DFT results

- MgPd3P in No. 14: r2SCAN average net Bader charge per Mg atom 1.62 e, average net Bader charge per Pd atom -0.45 e, average net Bader charge per P atom -0.25 e
- Cu6TiTaS8 in P-4m2: r2SCAN average net Bader charge per Cu atom 0.51 e, average net Bader charge per Ti atom 1.66 e, average net Bader charge per Ta atom 1.86 e, average net Bader charge per S atom -0.82 e
- Mg5Pd2Ga5 in No. 12: r2SCAN average net Bader charge per Mg atom 1.54 e, average net Bader charge per Pd atom -1.64 e, average net Bader charge per Ga atom -0.89 e
- Hf2RhCu in No. 123: r2SCAN average net Bader charge per Hf atom 1.48 e, average net Bader charge per Rh atom -1.71 e, average net Bader charge per Cu atom -1.25 e
- NbVC2 in No. 166: r2SCAN average net Bader charge per Nb atom 1.86 e, average net Bader charge per V atom 1.60 e, average net Bader charge per C atom -1.73 e
- K2AgBr4 in P4/mmm: r²SCAN+rVV10 average net Bader charge per K atom 0.85 e, average net Bader charge per Ag atom 0.58 e, average net Bader charge per Br atom -0.57 e
- K2TeOF4 in No. 63: r2SCAN average net Bader charge per K atom 0.91 e, average net Bader charge per Te atom 2.54 e, average net Bader charge per O atom -1.21 e, average net Bader charge per F atom -0.79 e
- AgPdSbSe3 in No. 19: r²SCAN+rVV10 average net Bader charge per Ag atom 0.32 e, average net Bader charge per Pd atom 0.14 e, average net Bader charge per Sb atom 0.95 e, average net Bader charge per Se atom -0.47 e